- tetragonal Cu2MnNi [I4/mmm, #139], (100) slab, 5.3 Å film: HSE12s magnetic moment 1.3 μ_B/atom
- cubic CaFe3O4 [Pm-3m, #221]: EV93 magnetic moment 1.5 μ_B/atom
- U2RhC2 [I4/mmm], (001) surface, 6.2 Å film: PBEsol+SOC magnetic moment 0.4 μ_B/atom
- orthorhombic Fe5Sn3 [Cmmm, #65]: DFT (PBEsol) magnetic moment 1.2 μ_B/atom